First-principles data

| compound | symmetry | method | remark | formation energy per atom [eV/atom] | experiment |
|---|---|---|---|---|---|
| GaBAsBi | R3m | r²SCAN+rVV10 | - | 0.24 | - |
| Sn7S2Se5 | C2/m | PBEsol | - | -0.44 | - |
| rock-salt KCl | Fm-3m | r²SCAN+D3(BJ) | doubtful: it includes the strain energy of another functional's geometry | -2.30 | formation enthalpy = -436 kJ/mol, or -2.26 eV/atom (NaCl type) |
| GeBiSb$_3$Te$_7$ | P3m1 | r²SCAN | doubtful: it includes the strain energy of another functional's geometry | -0.14 | - |
| HfCoSi$_2$ | Pmmm | r²SCAN | - | -0.27 | - |
| Nb3Co3Cu2Al4 | C222 | MACE-MPA-0 (machine-learned potential) | - | -0.07 | - |
| trigonal ZrGeS3Se | P3m1 | PBE+D3(BJ) | - | -0.91 | - |
| InGa$_5$N$_6$ | Cm | rev-vdW-DF2 | doubtful: it includes the strain energy of another functional's geometry | -0.41 | - |
| ordered Ge$_{0.25}$Si$_{0.75}$C | Pmm2 | PET-OMat-S (machine-learned potential) | doubtful: it includes the strain energy of another functional's geometry | 0.55 | - |
| ordered Mg$_{0.5}$Zn$_{0.5}$HF | Cmmm | PBE+D2 | doubtful: it includes the strain energy of another functional's geometry | -1.49 | - |
| HfWTi2O8 | Pmmm | PBEsol | - | -2.86 | - |
| ordered Ta$_{0.25}$Nb$_{0.75}$O$_2$ | P2/m | PBE+D3(BJ) | - | -2.30 | - |
| TiSn$_3$S$_8$ | R$\bar{3}$m | PBEsol | - | -0.62 | - |
| CdCl2 | P-3m1 | LDA | - | -1.49 | CdCl2 (C19, R-3m): formation enthalpy = -391.5 kJ/mol (298.15 K) |
| SnC3O8 | C2 | r²SCAN | - | -1.10 | - |
| Mg$_3$Si$_2$GeN$_6$ | P31m | MACE-MPA-0 (machine-learned potential) | - | -0.75 | - |
| HfVO$_4$ | Pc | r²SCAN | - | -3.26 | - |
| Zn6Bi3BrCl2 | P31m | r²SCAN+D3(BJ) | - | -0.20 | - |
| ordered Sn$_{0.5}$Ge$_{0.5}$Si$_2$N$_4$ | Pm | SevenNet-l3i5+D3(BJ) (machine-learned potential) | - | -0.76 | - |
| ordered K$_{0.5}$Li$_{0.5}$Te | P6$_3$/mmc | MACE-MPA-0 (machine-learned potential) | - | -0.74 | - |
| CuZn$_3$O$_4$ | Imm2 | SevenNet-0 (machine-learned potential) | doubtful: it relaxed to a cell whose proportions differ from the given one's by over 8% | -1.13 | - |
| ordered CaMg$_{0.5}$Zn$_{0.5}$NI | Cmm2 | PBEsol | - | -0.81 | - |
| SnSi3O8 | C2 | MS2 | doubtful: it includes the strain energy of another functional's geometry | -2.55 | - |
| ordered Si$_{0.5}$Ge$_{0.5}$ | P3m1 | SCAN | - | 0.04 | - |